Within r2SCAN, InGa4P2As3 [Imm2, orthorhombic] ((001)-plane biaxial strain: -3%) is found to have a theoretical smallest direct gap of 1.122 eV.
V2Si [I4/mcm, tetragonal] was studied in PBEsol, where its volume equals 12.9 Å³/atom.
Zn2Cd2S2SeTe [C2, monoclinic] was studied in PBEsol, where its median energy of the optical transitions equals 4.909 eV.
Within SevenNet-l3i5 (machine-learned potential), Mn3FePb2F12 [C2, monoclinic] is found to have a shear modulus (Hill average) of 20.44 GPa, a Young's modulus (Hill average) of 55.33 GPa, a Poisson's ratio (Hill average) of 0.353, a longitudinal speed of sound in a polycrystal of 4.265 km/s, a transverse speed of sound in a polycrystal of 2.030 km/s and an elastic Debye temperature of 269.5 K.
Within OFR2, Y4Al5Zn [Amm2, orthorhombic] (uniaxial strain ε = +0.5% along [100]) is found to have a density of states within about 0.2 eV of the Fermi level of 0.774 states/eV per atom.
Pt4NiHg [P4/mmm, tetragonal] was studied in HSEsol (remark: doubtful), where its spin polarisation near the Fermi level equals -20.05 %.
Ga6NP5 [P3m1] (+0.5% biaxial strain in the (0001) plane) was studied in r2SCAN, where its energy relative to the unstrained cell equals 0.592 meV/atom and its mean in-plane stress, positive in tension equals 1.037 GPa.
Within SevenNet-0+D3(BJ) (machine-learned potential), Zr2TiVS8 [P-3m1, trigonal] (at a pressure of 1 GPa) is found to have a volume of 18.9 Å³/atom.
Ta2RuGe2 [P4/mbm, tetragonal] was studied in BEEF-vdW, where its energy of formation equals -0.18 eV/atom.
Within PBEsol, lanthanum scandate (LaScO3) [Imma, orthorhombic] is found to have a shear modulus (Hill average) of 79.26 GPa, a Young's modulus (Hill average) of 204.5 GPa, a Poisson's ratio (Hill average) of 0.290, a longitudinal speed of sound in a polycrystal of 6.751 km/s and a transverse speed of sound in a polycrystal of 3.672 km/s.
Within PBEsol, Zn8S6TeSe [Pm] is found to have a theoretical band gap of 1.69 eV.
Cd3BeS2Te2 [Pm, monoclinic] was studied in HSE06, where its energy of formation equals -0.62 eV/atom.
Within PBEsol, Pb3CdSe4 [R-3m, rhombohedral] is found to have an elastic Debye temperature of 190.7 K.
Within LDA, CaPt2GaPb [P4/nmm, tetragonal] is found to have a theoretical band gap of 0.00 eV.
CdTiN2 [I-42d] was studied in MACE-MPA-0 (machine-learned potential), where its lowest optical phonon at the zone centre (negative if imaginary) equals 94.71 cm⁻¹.
Within r2SCAN, SrCo2SiGe [I4mm, tetragonal] (at the lattice parameters of SrRh2SiGe) is found to have a density of states within about 0.2 eV of the Fermi level of 0.532 states/eV per atom, a spin polarisation near the Fermi level of 3.79 % and a largest spin moment on one atom of 0.682 μB.
Sc4Au3Cu [P4/mmm, tetragonal] ((001)-plane biaxial strain: -0.75%) was studied in r2SCAN, where its lattice constant a equals 3.325 Å, its lattice constant c equals 13.53 Å, its density equals 9.261 g/cm³, its mean distance to the nearest neighbour equals 2.885 Å, its shortest distance from Cu to its first shell of neighbours equals 2.836 Å and its longest distance from Cu to its first shell of neighbours equals 2.836 Å.
Within Hartree-Fock, Ba3PbO4 [Amm2, orthorhombic] is found to have a median energy of the optical transitions of 14.98 eV.
VCu8 [I4/mmm] (+1.5% uniaxial strain along [001]) was studied in PBEsol (remark: not the ground state), where its net moment equals 0.26 μB/atom.
Within rMS-RPBEl, Ge3Si2C [P3m1] (at 2 GPa) is found to have a theoretical band gap of 0.00 eV.
Within OFR2, ZrV2SeS5 [Cm, monoclinic] (remark: doubtful: it includes the strain energy of another functional's geometry) is found to have an energy of formation of -1.16 eV/atom.
TiRu2Ni [I-4m2, tetragonal] was studied in RPA@PBEsol (remark: doubtful: it includes the strain energy of another functional's geometry), where its energy of formation equals -0.22 eV/atom.
Hf3NbSe7Te [P3m1, trigonal] was studied in rev-vdW-DF2, where its density equals 7.351 g/cm³, its mean distance to the nearest neighbour equals 2.674 Å, its lattice constant a equals 3.694 Å, its lattice constant c equals 25.02 Å and its mean distance from the Nb site to its 6 nearest neighbours equals 2.731 Å.
Within PET-OMAD-S (machine-learned potential), Sc4IrPt2Zn [R-3m, rhombohedral] is found to have an elastic constant C44 of 36.43 GPa, a Poisson's ratio (Hill average) of 0.341, a longitudinal speed of sound in a polycrystal of 4.343 km/s, a transverse speed of sound in a polycrystal of 2.131 km/s and an elastic Debye temperature of 276.4 K.
Ti5PbSi2 [I4/mcm, tetragonal] was studied in PBEsol, where its energy of formation equals -0.57 eV/atom.
Within HSE06, Mg3Zn3S4Te2 [P3m1] is found to have a theoretical band gap of 1.12 eV.
Within HSE06, Na4C4P3N [Amm2, orthorhombic] is found to have an energy of formation of 0.44 eV/atom.
carbon dioxide (CO2) [Fm-3m, cubic] was studied in r²SCAN+rVV10, where its density of states within about 0.2 eV of the Fermi level equals 0.630 states/eV per atom, its mean Fermi velocity equals 4.138 10⁵ m/s and its energy relative to the P42/mnm structure equals 3813 meV/atom.
MnCr2SiSe6 [R3, rhombohedral] ((0001)-plane biaxial strain: +1%) was studied in HSE06, where its lattice constant a equals 6.474 Å, its lattice constant c equals 17.15 Å, its density equals 5.289 g/cm³, its mean distance to the nearest neighbour equals 2.500 Å, its shortest distance from Mn to its first shell of neighbours equals 2.600 Å and its longest distance from Mn to its first shell of neighbours equals 2.755 Å.
Rh4CuZnGa2 [P4/mmm, tetragonal] (P4/mmm configuration, 100% heteroatomic pairs) was studied in vdW-DF-C09, where its density of states within about 0.4 eV of the Fermi level equals 0.657 states/eV per atom.
Within rVV10, C10H12N4O5Te [P1, triclinic] is found to have an energy of formation of -0.37 eV/atom.
ordered Sn0.5Si0.125Ge0.375 [R3m, rhombohedral] was studied in PBEsol, where its energy of formation equals 0.10 eV/atom.